Calculated properties

orthorhombic Zr2N2Te (Immm, #71) | PET-OMat-S (machine-learned potential) | formation enthalpy -1.47 eV/atom
monoclinic magnesium chromium fluoride MgCrF5 (C2/c, #15), lattice parameters set to MnCrF5 values | hybrid DFT (HSE06) | magnetic moment per atom 0.43 Bohr magnetons per atom
monoclinic silver aluminum indium oxide Ag2AlInO4 (P2/m, #10) | SevenNet-0 (machine-learned potential) | Hill-averaged shear modulus G_H 36.09 GPa | Young's modulus (Voigt–Reuss–Hill average) 98.62 GPa | Poisson's ratio (Hill) 0.366 | aggregate compressional wave velocity V_P 5.114 km s⁻¹ | transverse elastic wave velocity in the polycrystal 2.348 km s⁻¹ | elastic-constant Debye temperature T_D 331.9 K
monoclinic Ga4Al4AsPSb6 (Cm, #8), under 6 GPa | TPSS | computed band gap E_g 0.00 eV